Simulation summary

Within HSE06 on r²SCAN geometries, a Zn atom (bonded to 4 O; 2.43 Å from the defect) at interstitial H (charge +1; as a hydroxyl; nearest metals Ga at 2.4 Å, Zn at 2.4 Å, Zn at 2.5 Å, Zn at 2.8 Å and Ga at 2.9 Å) in amorphous InGaZnO4 (remark: such values missed their lab check; a learned potential made the glass) is found to have a quadrupole coupling C_Q of ⁶⁷Zn of -23.9 MHz.